| formula | theory | remark | bond dissociation energy D_0 [eV] |
|---|---|---|---|
| Hf(SiH3)4(g) dissociating to Hf(SiH3)3(g) and SiH3(g) | PBE0-D3(BJ)//ωB97X-D3(BJ) | not checked against measurements | 2.55 |
| cleavage of the TiBr–Cl bond in gas-phase TiClBr | PBE0-D3(BJ)//ωB97X-D3(BJ) | not checked against measurements | 4.93 |
| gas-phase dissociation SiH3(vinyl) → SiH3 + C2H3 | B2GP-PLYP-D3(BJ)//ωB97X-D3(BJ) | not checked against measurements | 4.06 |
| the gas-phase dissociation GaH(NH3) → GaH + NH3 | PBE0-D3(BJ)//ωB97X-D3(BJ) | not checked against measurements | 0.43 |
| gas-phase dissociation BMeI2 → BI2 + CH3 | B2GP-PLYP-D3(BJ)//ωB97X-D3(BJ) | not checked against measurements | 4.29 |
| gas-phase dissociation Mn(MeCp)(CO)3 → Mn(CO)3 + MeCp | PBE0-D3(BJ)//ωB97X-D3(BJ) | not checked against measurements; the double hybrid and the other functionals disagree | 4.40 |
| gas-phase dissociation Nb(OMe)2 → Nb(OMe) + OCH3 | CCSD(T)//ωB97X-D3(BJ) | not checked against measurements | 5.39 |
| gas-phase dissociation MgCl(NHtBu) → Mg(NHtBu) + Cl | B2GP-PLYP-D3(BJ)//ωB97X-D3(BJ) | not checked against measurements | 4.81 |